{"formula": "Hf₀.₅Zr₀.₅O₂:Zn (Pca2₁, 6.25% cation-site substitution, 3.12% of O sites vacant for charge balance)", "case": "zero stress, one Hf₁₅Zr₁₅Zn₂O₆₂ special quasirandom structure (SQS)", "xc": "r2SCAN+rVV10", "mean static relative permittivity at constant strain": 23.4, "low-frequency dielectric constant along [100], the long axis, at constant strain": 20.2, "κ along b (static, fixed strain)": 23.9, "κ along the polar axis c (static, fixed strain)": 26.1}
{"formula": "In-doped monoclinic HfO₂ (P21/c) with In on 6.25% of cation sites and charge-compensating vacancies on 1.56% of O sites", "case": "-2% biaxial strain relative to the polar phase's (111) plane, lowest-energy orientation for this phase, one Hf₃₀In₂O₆₃ SQS cell", "xc": "LDA", "remark": "not checked against measurements; the monoclinic phase is strongly distorted", "mean static relative permittivity at constant strain": 20.5, "static relative permittivity perpendicular to the film, strain fixed, long axis ~55° and twofold axis ~55° from the normal, normal in its acute angle": 20.0, "⟨ε∞⟩": 4.94, "lowest principal static dielectric constant at constant strain": 15.2, "ε2^S (static, ε1^S ≤ ε2^S ≤ ε3^S, principal values)": 19.9, "maximum principal value of the clamped static dielectric tensor (constant strain)": 26.3}
{"formula": "(110)-oriented TiO₂/GeO₂ superlattice in the rutile structure", "case": "3 and 1 cation planes in turn, stress-free, space group Pmmm, the ideal rutile cell's axes a ≤ b, single domain at 0 K and fixed strain", "xc": "r2SCAN+rVV10 with PBEsol's Born charges and ε∞", "remark": "this method missed its lab check; undoped rutile TiO2 comes out much too soft", "avg. static dielectric constant κ": 121, "cross-plane static dielectric constant κ": 49.4, "a-axis static dielectric constant": 74.0, "static dielectric constant along b": 74.0, "c-axis static dielectric constant": 215}
{"formula": "Nd-doped monoclinic Hf₀.₅Zr₀.₅O₂ (P21/c) with Nd on 18.8% of cation sites and charge-compensating vacancies on 4.69% of O sites", "case": "zero stress, one Hf₁₃Zr₁₃Nd₆O₆₁ special quasirandom structure (SQS)", "xc": "HSE", "remark": "a more distorted form of the stress-free monoclinic phase is lower", "mean static relative permittivity at constant strain": 18.5, "lowest principal static dielectric constant at constant strain": 16.4, "ε2^S (static, ε1^S ≤ ε2^S ≤ ε3^S, principal values)": 19.1, "maximum principal value of the clamped static dielectric tensor (constant strain)": 20.1}
{"formula": "Ruddlesden-Popper Sr2TiO4", "case": "(001) film clamped to the lattice of SrMoO3, space group Fmm2, the ideal Ruddlesden-Popper cell's axes a ≤ b, single domain at 0 K and fixed strain", "xc": "LDA", "remark": "the same calculation in r2SCAN+rVV10 missed its lab check; functionals disagree on how polar it is; the cell is polar, so this may be a frozen ferroelectric's response; its symmetry isn't settled", "avg. static dielectric constant κ": 1540, "static dielectric constant perpendicular to the film": 16.7, "a-axis static dielectric constant": 2300, "static dielectric constant along b": 2300, "c-axis static dielectric constant": 16.7}
{"formula": "Ruddlesden–Popper (RP) compound Sr₄Ti₃O₁₀", "case": "(001) film biaxially strained by +0.5%, I4/mmm structure, indexed on the parent RP cell with a ≤ b, single domain, clamped at constant strain, 0 K", "xc": "r2SCAN+rVV10 with PBEsol's Born charges and ε∞", "remark": "this method missed its lab check; functionals disagree on whether it's polar", "avg. static dielectric constant κ": 1120, "static dielectric constant perpendicular to the film": 35.9, "a-axis static dielectric constant": 1660, "static dielectric constant along b": 1660, "c-axis static dielectric constant": 35.9}
{"formula": "polar orthorhombic ZrO₂ (space group 29) with a cation-site Ti fraction of 18.8%", "case": "zero stress, one Zr₂₆Ti₆O₆₄ special quasirandom structure (SQS)", "xc": "GGA-PBEsol", "mean static relative permittivity at constant strain": 34.4, "low-frequency dielectric constant along [100], the long axis, at constant strain": 26.5, "κ along b (static, fixed strain)": 38.9, "κ along the polar axis c (static, fixed strain)": 37.6}
{"formula": "anatase-phase TiO₂ with 4 Ga substituted for Ti and 2 O atoms removed in a cell of 8 formula units", "case": "lowest-energy arrangement identified, zero stress, space group P1, ideal anatase setting with a ≤ b, monodomain, clamped (constant-strain) response at 0 K", "xc": "r2SCAN+rVV10 with PBEsol's Born charges and ε∞", "remark": "this method missed its lab check; the anatase cell is probably only metastable; the anatase cell is partly reconstructed", "avg. static dielectric constant κ": 18.3, "a-axis static dielectric constant": 13.1, "static dielectric constant along b": 22.8, "c-axis static dielectric constant": 19.1}